DFT results

## melt-quenched amorphous hafnium tantalum oxide (Ta/(Hf+Ta) = 0.27)
r²SCAN+rVV10 results
remark: a learned potential made the glass
mass density: 9.164 g/cm³
elastic modulus (E): 141 GPa
mean coordination of the cations: 6.39
average bond distance: 2.079 Å
energy of formation from the elements: -3.52 eV/atom

## melt-quenched amorphous aluminum hafnium silicon oxide (Hf/(Al+Hf+Si) = 0.3, Si/(Al+Hf+Si) = 0.24)
r²SCAN+rVV10 results
remark: a learned potential made the glass
mass density: 5.047 g/cm³
elastic modulus (E): 121 GPa
mean coordination of the cations: 4.96
average bond distance: 1.890 Å
energy of formation from the elements: -3.28 eV/atom

## melt-quenched amorphous Te-Ge-As (27 at.% Ge and 20 at.% As, balance Te)
r²SCAN with HSE06's shift results
remark: a learned potential made the glass
refractive index at 1550 nm: 4.402

## amorphous Si19Ge15Se54S12
r²SCAN with HSE06's shift results
remark: a learned potential made the glass; this method failed a lab check: Tauc gap, between like materials
computed Tauc gap energy E_T: 1.85 eV

## melt-quenched amorphous Si₀.₈₇₇N₀.₁₂₃:H (27 at.% H, 2.093 g/cc)
r2SCAN meta-GGA results
remark: a learned potential made the glass
static dielectric constant: 11.6

## melt-quenched amorphous niobium hafnium oxide (Hf/(Nb+Hf) = 0.45)
r2SCAN meta-GGA results
remark: a learned potential made the glass
static dielectric constant: 19.3

## melt-quenched amorphous hafnium lanthanum titanium oxide (La/(Hf+La+Ti) = 0.19, Ti/(Hf+La+Ti) = 0.16)
r²SCAN with HSE06's shift results
remark: a learned potential made the glass
computed Tauc gap energy E_T: 4.57 eV
refractive index at 633 nm: 2.109

## melt-quenched amorphous silicon tantalum zirconium lanthanum oxide (Ta/(Si+Ta+Zr+La) = 0.27, Zr/(Si+Ta+Zr+La) = 0.24, La/(Si+Ta+Zr+La) = 0.22)
r2SCAN meta-GGA results
remark: a learned potential made the glass
static dielectric constant: 15.3

## melt-quenched amorphous Te-Ge-In (23 at.% Ge and 5 at.% In, balance Te)
r²SCAN with HSE06's shift results
remark: a learned potential made the glass
refractive index at 1550 nm: 4.310

## melt-quenched amorphous tin gallium indium zinc oxide (Ga/(Sn+Ga+In+Zn) = 0.26, In/(Sn+Ga+In+Zn) = 0.2, Zn/(Sn+Ga+In+Zn) = 0.16)
r2SCAN meta-GGA results
remark: a learned potential made the glass
static dielectric constant: 15.0

## melt-quenched amorphous hafnium lutetium oxide (Hf₀.₉₂Lu₀.₀₈O₁.₉₆)
r2SCAN meta-GGA results
remark: a learned potential made the glass
static dielectric constant: 18.6

## melt-quenched amorphous Te-Ge (21 at.% Ge, balance Te)
r²SCAN with HSE06's shift results
remark: a learned potential made the glass
refractive index at 1550 nm: 4.522